{"compound": "KPdIn", "space_group": "F-43m", "method": "SevenNet-0 (machine-learned potential)", "isotropic aggregate VP [km s⁻¹]": 2.975, "isotropic aggregate VS [km s⁻¹]": 1.443, "Debye temperature derived from elastic moduli [K]": 159.0}